Calculated properties

Formula, Case, Theory, Remark, ΔE_uptake of the ligand [eV]
(10-14) surface of NiCl2, "reaction Ni* + Cl* + iPrOH(g) → Ni(OiPr)* + HCl(g) at a top Ni atom (originally bonded to 5 Cl), surface area of 1.44 nm² per cell", ωB97M-V//r2SCAN+rVV10, not checked against measurements, 0.43